compound	case	method	remark	result
thermal ALD of NiSi on Ni/Si-terminated NiSi(111) from Ni(dmap)2, then SiH3CH3	doses: 10 Pa for 2 s then 100 Pa for 10 s, with 5 s purges, dmap: 1-dimethylamino-2-propoxide	a mean-field microkinetic model on r2SCAN+rVV10//rev-vdW-DF2 (worse than guessing on published processes)	this model missed its lab check; the precursor already loosens a ligand as it lands; the model has no sink for the precursor's carbon, so any that stays limits growth; saturation is unsure, as dense layers rebuild the surface; no growth of NiSi, with solid C favoured; that may be false, as this functional puts deposition too far uphill; not yet steady	net growth per cycle (GPC) of Ni at 200 °C 0.0052 atoms/nm²; net growth per cycle (GPC) of Si at 200 °C 0.00 atoms/nm²; net growth per cycle (GPC) of Ni at 300 °C 0.00 atoms/nm²; net growth per cycle (GPC) of Si at 300 °C 0.083 atoms/nm²; net growth per cycle (GPC) of Ni at 400 °C 0.0052 atoms/nm²; net growth per cycle (GPC) of Si at 400 °C 0.010 atoms/nm²
Ni-terminated Ni$_2$Si(100) surface (δ phase, cell edges b < a < c) dosed with NiCl$_2$ and then Si$_2$H$_6$ during thermal ALD of Ni$_2$Si	doses: 10 Pa for 2 s then 100 Pa for 10 s, with 5 s purges	a mean-field microkinetic model on r2SCAN+rVV10//rev-vdW-DF2 (worse than guessing on published processes)	this model missed its lab check; growth from the precursor alone may be false; some by-products' volatility is assumed; saturation is unsure, as dense layers rebuild the surface; unlimited, CVD-like growth from an endless supply of gas, off the film's composition; the amount may depend on the film's assumed reach	net growth per cycle (GPC) of Ni at 400 °C 52 atoms/nm²; net growth per cycle (GPC) of Si at 400 °C 100 atoms/nm²
thermal ALD cycle NiCl$_2$ → purge → Si$_2$Cl$_6$ → purge → H$_2$ → purge for NiSi$_2$ on the Si-terminated (111) surface of NiSi$_2$	doses: 10 Pa for 2 s then 100 Pa for 10 s then 100 Pa for 10 s, with 5 s purges	a mean-field microkinetic model on rev-vdW-DF2 (worse than guessing on published processes)	this model missed its lab check; growth from the precursor alone may be false; some by-products' volatility is assumed; saturation is unsure, as dense layers rebuild the surface; no growth of NiSi2; that may be false, as this functional puts deposition too far uphill; growth may be false, as a reactant would probably just condense	net growth per cycle (GPC) of Ni at 100 °C 0.00 atoms/nm²; net growth per cycle (GPC) of Si at 100 °C 0.00 atoms/nm²